First-principles data

At the hybrid DFT (HSE06) level, a Hg-on-Cu substitution in BaCu2GeSe4 [P3121] (on 1 of 6 sublattice sites) (remark: doubtful: it includes the strain energy of another functional's geometry) shows an energy of substitution of 1.4 eV.
According to DFT-LDA, Ga substituting for Al (next to 3 P and 1 Si) in AlSiP [P3m1] (1 in 18) (remark: doubtful: it includes the strain energy of another functional's geometry) has an energy of substitution of 0.3 eV.
At the hybrid DFT (HSE06) level, a Cu-on-Sn substitution in SnGe5SeTe5 [Pm] (on 1 of 4 sublattice sites) (remark: doubtful: it includes the strain energy of another functional's geometry) shows an energy of substitution of 0.3 eV.
According to PET-OMAD-S (machine-learned potential), a Ga-on-Si substitution (9-fold site) in BaRh6Si4 (barium rhodium silicide) [P-6m2] (on 1 of 12 sublattice sites) has an energy of substitution of 1.4 eV.
According to r2SCAN+rVV10, a Ga-on-Zn substitution (14-fold site) in LaPd4Zn8 intermetallic [C2/m] (on 1 of 16 sublattice sites) has an energy of substitution of -0.3 eV.
At the hybrid DFT (HSE06) level, Sb substituting for Te (site 2 of 2) in Cd7S2Se3Te2 [Cm] (1 in 6) shows an energy of substitution of 1.8 eV.
At the hybrid DFT (HSE06) level, Si substituting for As (site 2 of 3) in Ca2Pt3CuAs4 [C222] (1 in 12) shows an energy of substitution of -0.4 eV.
At the DFT (r2SCAN) level, S substituting for O in Li2CuO2 [C2/m] (1 in 12) shows an energy of substitution of 2.7 eV.
At the DFT (PBEsol) level, an Al-on-Co substitution in CoAuSn6 intermetallic [R-3] (on 1 of 4 sublattice sites) (remark: doubtful) shows an energy of substitution of 0.6 eV.
According to r2SCAN+SOC, Nb substituting for Zr (site 2 of 2) in ZrMoN2 [R-3] (1 in 12) has an energy of substitution of 0.8 eV.
According to DFT (PBEsol), a Hf-on-Y substitution (site 1 of 2) in LaY4In5 intermetallic [P4/mmm] (on 1 of 16 sublattice sites) has an energy of substitution of 1.2 eV.
According to DFT (r2SCAN), a Mg-on-W substitution in WV2O6 (tungsten vanadium oxide) [P42/mnm] (on 1 of 4 sublattice sites) (remark: doubtful) has an energy of substitution of -1.0 eV.